Calculated properties

compound; space group; method; remark; E_form [eV atom⁻¹]
Li7Mn4CoO12; C2; DFT (LDA); "not the ground state; doubtful: it includes the strain energy of another functional's geometry"; -2.03